a calculation of effective masses (r²SCAN on HSE06's structure, without spin-orbit coupling) run on ZrNbO4F (P2221) finished: density-of-states mass of the electrons = 3.56 mₑ, density-of-states mass of the holes = 2.77 mₑ, mean hole mass = 2.04 mₑ, electrons' least distance to the next band, among the states near their edge = 0.08 eV, electron mass in the lightest direction = 0.90 mₑ, electron mass in the heaviest direction = 33.98 mₑ